## MnTlFrF$_{5}$ (Pmmm)
HSE results
bulk modulus K: 22 GPa

## Mg5Ir6Al (Immm)
PET-OMat-S (machine-learned potential) results
bulk modulus K: 152 GPa

## TaKN$_{2}$ (Fd$\bar{3}$m)
GGA-PBEsol results
bulk modulus K: 105 GPa

## C$_{6}$H$_{2}$I$_{4}$ (P2$_{1}$/c)
rVV10 results
bulk modulus K: 14 GPa

## Co$_{5}$Ge (Cmmm)
MACE-MPA-0 (machine-learned potential) results
bulk modulus K: 184 GPa

## RuCu$_{7}$ (Fm$\bar{3}$m)
PET-OMat-S (machine-learned potential) results
bulk modulus K: 155 GPa

## GaTa$_{2}$Ge (P6$_{3}$/mmc)
PET-OMat-S (machine-learned potential) results
bulk modulus K: 141 GPa

## IrNiCo (P3m1)
SevenNet-0 (machine-learned potential) results
bulk modulus K: 267 GPa

## Al$_{3}$Ga$_{4}$N$_{4}$As$_{3}$ (R3m)
PET-OMAD-S (machine-learned potential) results
bulk modulus K: 102 GPa

## LiHfRhPb (F-43m)
optB88-vdW results
bulk modulus K: 114 GPa

## TiZr$_{2}$HfN$_{2}$ (Pm)
SevenNet-l3i5 (machine-learned potential) results
bulk modulus K: 175 GPa

## Cu$_{4}$Pt$_{3}$ (R3m)
EAM (force field) results
bulk modulus K: 166 GPa

## HgMg$_{2}$Se$_{2}$Te (Cmc2$_{1}$)
PET-MAD-S 1.6 (machine-learned potential) results
bulk modulus K: 43 GPa

## Zn$_{2}$Cu$_{2}$Pd (R$\bar{3}$m)
PET-OMat-S (machine-learned potential) results
bulk modulus K: 125 GPa

## Ni$_{6}$Pt$_{2}$LaCaB$_{2}$ (P6/mmm)
PET-OMat-S (machine-learned potential) results
bulk modulus K: 149 GPa

## In$_{3}$Ag$_{13}$ (Amm2)
GGA-PBEsol results
bulk modulus K: 107 GPa